We ran r²SCAN on an O vacancy with added Cl near the interface of HfO2/SiO2 on Si(001) (0.1 Å into the amorphous SiO2 from interface 1, the upper (001) face of Si against SiO2) (remark: one site in one model; one charge is only metastable; the passivant doesn't stay bonded at the defect; its depth differs with its charge; the same calculation in HSE06 missed its lab check) and found that its ε(+1/-1) − E_VBM, Si is -0.86 eV. We ran HISS on an O vacancy with added H near the interface of Si4O5N2 on Si(001) (0.6 Å into the amorphous Si4O5N2 from interface 1) (remark: one site in one model; the same calculation in HSE06 missed its lab check) and found that its ε(+1/0) − E_VBM, Si is 0.50 eV and its ε(0/-1) − E_VBM, Si is 0.90 eV. When an O vacancy with added H near the interface of SiO2 on Si(001) (0.3 Å into the Si from interface 1) is calculated with r²SCAN (remark: one site in one model; its depth differs with its charge; the same calculation in HSE06 missed its lab check), the ε(+1/0) − E_VBM, Si is 0.42 eV. When oxygen vacancy (V_O) in the vicinity of the HfO2/Si(001) interface (6.5 Å into the amorphous HfO2 from interface 1, the upper (001) face of Si against HfO2) is calculated with HISS (remark: one site in one model; a lower structure may be missing; the same calculation in HSE06 missed its lab check), the ε(+2/+1) − E_VBM, Si is 1.07 eV.